Calculated properties

[r2SCAN meta-GGA] monoclinic Mg2O8Ru3 [C2/m], V_O^× center: change in net spin moment caused by a single vacancy = 0.01 μ_B
[r2SCAN+rVV10] Zn2SnS4 [I-4]: net magnetization = 0.00 Bohr magnetons per atom
[r2SCAN meta-GGA] (101) orthorhombic Cl5GdNa2 surface [Pnma]: surface formation energy = 0.18 J/m^2
[HSE06 hybrid DFT] monoclinic Ba7Ga32O56Sn [C2]: calculated Eg = 3.64 eV
[r2SCAN meta-GGA] Si2BP [I-42d]: crystal density = 2.68 g cm⁻³, decomposition energy (negative if stable) = 36 meV atom⁻¹, crystal binding energy relative to isolated atoms = 4.93 eV per atom
[r2SCAN meta-GGA] orthorhombic IrSi, single selenium impurity atom: Si-site substitutional solution enthalpy of Se = 0.94 eV, heat of solution of selenium on the silicon sublattice at the solubility limit = 1.42 eV, relaxation volume of Se on the Si site = 4.6 Å3, Se–vacancy binding energy for Se on the Si site = 0.60 eV
[r2SCAN meta-GGA] (111) orthorhombic Ag2BaTe2 surface [Pnma]: surface formation energy = 0.44 J/m^2
[r2SCAN+rVV10] hexagonal CdSe [P63mc]: splitting between the lowest and next conduction bands at the conduction band minimum = 0.91 eV, minimum VB1–VB2 splitting over states near the VBM = 0.00 eV, effective hole mass mh* along the direction of smallest mass = 1.08 mₑ, maximum eigenvalue of the hole effective-mass tensor = 1.24 mₑ, abs(Ev↑ − Ev↓) = 0.00 eV, energy separation between the highest and second-highest valence bands at the VBM k-point = 0.00 eV; vs measured: CdSe (wurtzite, P63mc): hole mass 0.63 m_e (density-of-states, valence band v1)
[r2SCAN meta-GGA] Rh3Pb7 [Im-3m]: heat of formation = -0.10 eV per atom
[DFT (PBEsol)] orthorhombic GaNiSn5Y2 [Amm2]: crystal density = 7.19 g cm⁻³, decomposition energy (negative if stable) = 57 meV atom⁻¹, DOS at the Fermi level = 0.39 per eV per atom
[r2SCAN+rVV10] orthorhombic CdHgOSe [Pca21]: equilibrium crystal shape (ECS) elongation = 1.04, ECS flatness = 1.322, surface area fraction of the dominant form on the equilibrium crystal shape = 28 %, mean surface energy of the equilibrium morphology = 0.53 J/m^2, formation energy at a particle size of 5 nm = -0.549 eV per atom, sphericity Ψ of the equilibrium particle shape = 0.92
[G0W0 with the Bethe-Salpeter equation (from r2SCAN)] YAsO3 [R3m]: lowest direct exciton energy (G0W0+BSE) = 5.77 eV, calculated binding energy of the exciton associated with the optical gap = 1.05 eV